formula & symmetry & functional & remark & ΔE$_f$ [eV per atom] \\
\hline
MgNd$_6$MnCo intermetallic & Immm, orthorhombic & DFT-PBE & - & 0.02 \\
Ti$_3$W$_3$Al$_2$C$_4$ (titanium tungsten aluminum carbide) & P-3m1, trigonal & r2SCAN+SOC & doubtful: it includes the strain energy of another functional's geometry & -0.55 \\
WGeO$_4$ & Cmmm, orthorhombic & AM05 & - & -1.65 \\
VInNAs & P3m1, trigonal & DFT-r2SCAN & - & -0.30 \\